gaseous Ru(PhEt)(chd), name: (1,3-cyclohexadiene)(ethylbenzene)ruthenium; ωB97X-D3(BJ); Ru Hirshfeld charge: 0.32 e; Hirshfeld charge on the ethylbenzene ligand: -0.02 e; Hirshfeld charge on the 1,3-cyclohexadiene ligand: -0.30 e
gaseous Ru(EtCp)Et(CO)2⁺, doublet, cation of: dicarbonyl(ethyl)(ethylcyclopentadienyl)ruthenium; ωB97X-D3(BJ); Ru Hirshfeld charge: 0.43 e; Hirshfeld partial charge on the C5H4Et ligand: 0.35 e; sum of Hirshfeld atomic charges over the CH2CH3 ligand: 0.05 e; least positive Hirshfeld partial charge among the CO ligands: 0.08 e; most positive carbonyl ligand charge (Hirshfeld): 0.09 e; Ru Hirshfeld spin population: 0.51
gaseous RuO2F2⁺, doublet, cation of: difluorodioxoruthenium; ωB97X-D3(BJ); Ru Hirshfeld charge: 1.26 e; partial charge per O atom (Hirshfeld): -0.04 e; partial charge per F atom (Hirshfeld): -0.09 e; Ru Hirshfeld spin population: 0.59; Hirshfeld atomic spin population of each O: 0.10; Hirshfeld atomic spin population of each F: 0.11
gaseous Ru(C2H4)(CO)2⁺, doublet, cation of: dicarbonyl(ethylene)ruthenium; ωB97X-D3(BJ); Ru Hirshfeld charge: 0.55 e; ethylene ligand charge (Hirshfeld): 0.23 e; least positive Hirshfeld partial charge among the CO ligands: 0.09 e; most positive carbonyl ligand charge (Hirshfeld): 0.14 e; Ru Hirshfeld spin population: 0.97; Hirshfeld spin population on the ethylene ligand: 0.02
gaseous Ru(C2Me2)(CO)3, name: (2-butyne)tricarbonylruthenium; ωB97X-D3(BJ); Ru Hirshfeld charge: 0.28 e; Hirshfeld charge on the 2-butyne ligand: -0.12 e; least positive Hirshfeld partial charge among the CO ligands: -0.06 e; most positive carbonyl ligand charge (Hirshfeld): -0.05 e
gaseous Ru(NH2)⁻, triplet, anion of: amidoruthenium; ωB97X-D3(BJ) (remark: a ground state's spin is unsure); Ru Hirshfeld charge: -0.62 e; Hirshfeld charge on the NH2 ligand: -0.38 e; Ru Hirshfeld spin population: 1.91; net spin population on the amido moiety in the Hirshfeld scheme: 0.09
gaseous RuO⁻, quartet, anion of: ruthenium monoxide; ωB97X-D3(BJ); Ru Hirshfeld charge: -0.48 e; O Hirshfeld charge: -0.52 e; Ru Hirshfeld spin population: 2.52; O Hirshfeld spin population: 0.48
gaseous Ru(cod)(CO)⁻, doublet, anion of: carbonyl(1,5-cyclooctadiene)ruthenium; ωB97X-D3(BJ); Ru Hirshfeld charge: 0.21 e; Hirshfeld charge on the 1,5-cyclooctadiene ligand: -0.83 e; total Hirshfeld charge of the carbon monoxide ligand: -0.39 e; Ru Hirshfeld spin population: 0.69; Hirshfeld spin population on the 1,5-cyclooctadiene ligand: 0.14; spin population (Hirshfeld) of coordinated CO: 0.17
gaseous RuClBr2, name: dibromochlororuthenium; ωB97X-D3(BJ); Ru Hirshfeld charge: 0.43 e; Cl Hirshfeld charge: -0.19 e; minimum Hirshfeld charge on a single Br atom: -0.16 e; Hirshfeld charge of the most positive bromine atom: -0.08 e; Ru Hirshfeld spin population: 2.33; Cl Hirshfeld spin population: 0.23
gaseous RuFCl, name: chlorofluororuthenium; ωB97X-D3(BJ); Ru Hirshfeld charge: 0.61 e; F Hirshfeld charge: -0.33 e; Cl Hirshfeld charge: -0.28 e; Ru Hirshfeld spin population: 3.53; F Hirshfeld spin population: 0.22; Cl Hirshfeld spin population: 0.25
gaseous RuO2(OH)⁺, singlet, cation of: hydroxodioxoruthenium; ωB97X-D3(BJ); Ru Hirshfeld charge: 1.11 e; charge from Hirshfeld population analysis on each terminal O bound to the central Ru: -0.09 e; sum of Hirshfeld atomic charges over the OH ligand: 0.07 e
gaseous RuEt(CO)2, name: dicarbonyl(ethyl)ruthenium; ωB97X-D3(BJ); Ru Hirshfeld charge: 0.31 e; sum of Hirshfeld atomic charges over the CH2CH3 ligand: -0.11 e; least positive Hirshfeld partial charge among the CO ligands: -0.12 e; most positive carbonyl ligand charge (Hirshfeld): -0.09 e; Ru Hirshfeld spin population: 0.98; spin population (Hirshfeld) of the ethyl fragment: 0.02
gaseous Ru(C4H6)(CO)⁻, doublet, anion of: (butadiene)(carbonyl)ruthenium; ωB97X-D3(BJ); Ru Hirshfeld charge: 0.09 e; Hirshfeld charge on the butadiene ligand: -0.67 e; total Hirshfeld charge of the carbon monoxide ligand: -0.42 e; Ru Hirshfeld spin population: 0.80; Hirshfeld spin population on the butadiene ligand: 0.09; spin population (Hirshfeld) of coordinated CO: 0.11
gaseous RuCp(allyl)(CO), name: (allyl)(carbonyl)(cyclopentadienyl)ruthenium; ωB97X-D3(BJ); Ru Hirshfeld charge: 0.32 e; Hirshfeld partial charge on the cyclopentadienyl (Cp) ligand: -0.06 e; q_Hirshfeld(allyl): -0.16 e; total Hirshfeld charge of the carbon monoxide ligand: -0.10 e
gaseous RuCpH(CO)⁻, doublet, anion of: carbonyl(cyclopentadienyl)hydridoruthenium; ωB97X-D3(BJ); Ru Hirshfeld charge: 0.09 e; Hirshfeld partial charge on the cyclopentadienyl (Cp) ligand: -0.51 e; Hirshfeld charge of the monatomic H ligand on the Ru center: -0.18 e; total Hirshfeld charge of the carbon monoxide ligand: -0.39 e; Ru Hirshfeld spin population: 0.79; Hirshfeld spin population on the Cp ligand: 0.11
gaseous Ru(OMe)2, name: dimethoxoruthenium; ωB97X-D3(BJ); Ru Hirshfeld charge: 0.57 e; Hirshfeld q(OMe) per ligand: -0.28 e; Ru Hirshfeld spin population: 3.39; integrated Hirshfeld spin density on each methoxo ligand: 0.31
gaseous RuI2(CO)4⁻, doublet, in loosely held pieces, anion of: tetracarbonyldiiodoruthenium; ωB97X-D3(BJ); Ru Hirshfeld charge: 0.18 e; partial charge per I atom (Hirshfeld): -0.38 e; Ru Hirshfeld spin population: 0.60; Hirshfeld atomic spin population of each I: 0.06
gaseous Ru(iPrCp)⁺, singlet, cation of: (isopropylcyclopentadienyl)ruthenium; ωB97X-D3(BJ); Ru Hirshfeld charge: 0.59 e; Hirshfeld charge on the isopropylcyclopentadienyl ligand: 0.40 e
gaseous RuMe2, name: dimethylruthenium; ωB97X-D3(BJ); Ru Hirshfeld charge: 0.37 e; Hirshfeld charge per methyl ligand: -0.18 e; Ru Hirshfeld spin population: 1.95; sum of Hirshfeld atomic spin populations within each CH3 ligand: 0.03
gaseous Ru(NMe2)2, name: bis(dimethylamido)ruthenium; ωB97X-D3(BJ); Ru Hirshfeld charge: 0.29 e; Hirshfeld fragment charge of each dimethylamide ligand: -0.14 e; Ru Hirshfeld spin population: 1.77; Hirshfeld spin population per dimethylamido ligand: 0.12
gaseous RuO2F⁺, triplet, cation of: fluorodioxoruthenium; ωB97X-D3(BJ) (remark: a ground state's spin is unsure); Ru Hirshfeld charge: 1.24 e; minimum Hirshfeld charge on a single O atom: -0.07 e; Hirshfeld charge of the most positive oxygen atom: -0.04 e; F Hirshfeld charge: -0.12 e; Ru Hirshfeld spin population: 1.34; lowest Hirshfeld spin population on a single O atom: -0.04
gaseous RuMe(CO)2⁺, singlet, cation of: dicarbonyl(methyl)ruthenium; ωB97X-D3(BJ); Ru Hirshfeld charge: 0.67 e; sum of Hirshfeld atomic charges over the CH3 ligand: 0.06 e; net Hirshfeld charge of each carbonyl (CO) ligand: 0.14 e
gaseous Ru(C2H4)(CO)3⁺, doublet, cation of: tricarbonyl(ethylene)ruthenium; ωB97X-D3(BJ); Ru Hirshfeld charge: 0.38 e; ethylene ligand charge (Hirshfeld): 0.22 e; least positive Hirshfeld partial charge among the CO ligands: 0.12 e; most positive carbonyl ligand charge (Hirshfeld): 0.14 e; Ru Hirshfeld spin population: 0.97; Hirshfeld spin population on the ethylene ligand: 0.01
gaseous RuCpEt, name: (cyclopentadienyl)(ethyl)ruthenium; ωB97X-D3(BJ); Ru Hirshfeld charge: 0.29 e; Hirshfeld partial charge on the cyclopentadienyl (Cp) ligand: -0.15 e; sum of Hirshfeld atomic charges over the CH2CH3 ligand: -0.14 e
gaseous RuOBr4⁻, doublet, anion of: tetrabromooxoruthenium; ωB97X-D3(BJ); Ru Hirshfeld charge: 0.47 e; O Hirshfeld charge: -0.24 e; minimum Hirshfeld charge on a single Br atom: -0.37 e; Hirshfeld charge of the most positive bromine atom: -0.24 e; Ru Hirshfeld spin population: 0.57; O Hirshfeld spin population: 0.39
gaseous Ru(allyl), name: (allyl)ruthenium; ωB97X-D3(BJ); Ru Hirshfeld charge: 0.30 e; q_Hirshfeld(allyl): -0.30 e; Ru Hirshfeld spin population: 1.01; Hirshfeld spin population on the allyl ligand: -0.01
gaseous Ru(NMe2)3⁺, singlet, cation of: tris(dimethylamido)ruthenium; ωB97X-D3(BJ); Ru Hirshfeld charge: 0.56 e; minimum Hirshfeld fragment charge q(NMe₂) of one dimethylamido ligand: 0.14 e; most positive Hirshfeld partial charge on a single N(CH3)2 ligand: 0.17 e
gaseous RuCl2(CO)⁺, quartet, cation of: carbonyldichlororuthenium; ωB97X-D3(BJ) (remark: a ground state's spin is unsure); Ru Hirshfeld charge: 0.74 e; partial charge per Cl atom (Hirshfeld): 0.00 e; total Hirshfeld charge of the carbon monoxide ligand: 0.25 e; Ru Hirshfeld spin population: 2.19; Hirshfeld atomic spin population of each Cl: 0.39; spin population (Hirshfeld) of coordinated CO: 0.03
gaseous Ru(acac)2(CO)2⁻, doublet, anion of: bis(acetylacetonato)dicarbonylruthenium; ωB97X-D3(BJ); Ru Hirshfeld charge: 0.40 e; Hirshfeld charge on each acetylacetonato ligand: -0.52 e; net Hirshfeld charge of each carbonyl (CO) ligand: -0.18 e; Ru Hirshfeld spin population: 0.87; Hirshfeld spin population on each acetylacetonato ligand: 0.08; Hirshfeld spin population ρs of each carbonyl: -0.01
gaseous Ru(CO)3(thf)⁻, doublet, anion of: tricarbonyl(tetrahydrofuran)ruthenium; ωB97X-D3(BJ); Ru Hirshfeld charge: 0.08 e; least positive Hirshfeld partial charge among the CO ligands: -0.38 e; most positive carbonyl ligand charge (Hirshfeld): -0.31 e; Hirshfeld charge on the tetrahydrofuran ligand: -0.01 e; Ru Hirshfeld spin population: 0.56; minimum Hirshfeld spin population on a single CO ligand: 0.12
gaseous Ru(dmbd)(CO)⁺, doublet, cation of: carbonyl(2,3-dimethylbutadiene)ruthenium; ωB97X-D3(BJ); Ru Hirshfeld charge: 0.53 e; Hirshfeld charge on the 2,3-dimethylbutadiene ligand: 0.39 e; total Hirshfeld charge of the carbon monoxide ligand: 0.09 e; Ru Hirshfeld spin population: 1.00; Hirshfeld spin population on the 2,3-dimethylbutadiene ligand: 0.00; spin population (Hirshfeld) of coordinated CO: 0.00
gaseous RuCl(CO)⁺, triplet, cation of: carbonylchlororuthenium; ωB97X-D3(BJ); Ru Hirshfeld charge: 0.82 e; Cl Hirshfeld charge: 0.00 e; total Hirshfeld charge of the carbon monoxide ligand: 0.18 e; Ru Hirshfeld spin population: 1.80; Cl Hirshfeld spin population: 0.20; spin population (Hirshfeld) of coordinated CO: -0.01